Calculations on a Ti interstitial defect (Ti_i) in beta-Si3N4 (charge +1, spin 3/2, about S6 symmetry, nucleus: Si with 4 N at 1.72 to 1.76 Å, 3.47 Å from the atom with the most spin, mean of 6 alike) with DD-PBE0 on HSE06 geometries yield a net spin on the atom (in its Voronoi cell) of 0.008 electrons.